Q: What does HSE06 on r²SCAN geometries give for an In atom (bonded to 6 O; 3.93 Å from the defect) at interstitial H (charge -1; as a hydroxyl; nearest metals Zn at 2.4 Å, Zn at 2.6 Å, Zn at 2.7 Å, Zn at 2.7 Å and Zn at 2.9 Å) in a-InZnO (In:Zn = 1:1) (remark: such values missed their lab check, which had only other elements; a learned potential made the glass; it may ionize in a larger cell; metals trap two of the electrons, and in HSE06 such forms are almost never as stable as charge +1; includes a lasting rearrangement of the glass)?
A: The quadrupole coupling C_Q of ¹¹⁵In is 227 MHz.

Task: estimate the transition-state theory on PBE0-D3(BJ) with Lindemann falloff result for the gas-phase reaction Ni(Me-amd)2 → Ni(Me-amd)(CH3) + CH3NCNCH3 (Me-amd: N,N'-dimethylacetamidinate) (remark: the same calculation in ωB97M-V missed its lab check on main-group rates; the saddle lies below the separated products; a ground state's spin is unsure; a bond opens before this saddle, over an unknown barrier; the products need a change of spin).
Answer: log10 of an upper bound on the rate constant in s⁻¹ (300 °C, in 100 Pa of N2) -6.6

Q: What does r²SCAN on r²SCAN+rVV10 geometries give for a surface O atom (bonded to 3 Hf, and to Si of the adsorbate; 1.2 Å below the adsorbate-free surface's top heavy atom) beside intact adsorbed SiF4 on hydroxylated monoclinic HfO2(-111), with 2.3 terminal OH and 2.3 bridging OH per nm² (coverage 0.76 per nm²)?
A: The Bader charge of O (ground state) is -1.46 e and the Bader charge of O (with the core hole, counting its charge) is -0.87 e.

Q: What does r²SCAN+rVV10 give for PH3 adsorbed on an α-cristobalite SiO2(101) slab carrying 4.9 Si-CH3 per nm² (coverage 0.61 per nm², intact)?
A: The net Bader charge on the adsorbate is 0.00 e and the vacuum level shift on adsorption is 0.09 eV.